Calculations on ordered OsAl0.5In0.5O4 [P-1] with SCAN (remark: doubtful: it includes the strain energy of another functional's geometry) yield an E_f of -1.66 eV atom⁻¹.
Calculations on RhCu8 [I4/mmm] with r2SCAN yield a V/N of 11.7 Å³/atom.
With r2SCAN, we obtain for a neutral Si antisite on the Ge site (Si_Ge) (site 2 of 2) in ordered Sn0.25Ge0.125Si0.625 [P3m1] (pure-element reservoirs, 64-atom supercell) a formation enthalpy of 0.06 eV.
Calculations on Ge5Si [P21] with GAM yield a me* of 0.14 m_0.
With r²SCAN+SOC, we obtain for Ga-site In (In_Ga) in SrGaSi [P-6m2] (sublattice concentration 1/8) a density of electronic states g(E) within roughly 0.4 eV on either side of the Fermi level of 0.337 states/eV per atom.
With HSE06, we obtain for the (101) facet of α-sodium tetrahydroaluminate (film thickness 4.5 Å) a surface energy γ of 0.13 J/m2.
Calculations on Cr-site Ir (Ir_Cr) in cubic Laves phase NbCr2 (sublattice concentration 1/16) with r2SCAN yield a cell parameter a of 6.934 Å, an average distance from the dopant site to its 6 nearest neighbors of 2.531 Å and a ΔV_atom/V_atom of 0.862 %.
With LDA, we obtain for a neutral vacancy on the Bi sublattice (V_Bi) (site 1 of 2) in TiBi2FeO6 [R3] (30-site supercell) a computed max. energy gap near EF of 0.852 eV and a computed occupied-unoccupied gap of 0.852 eV.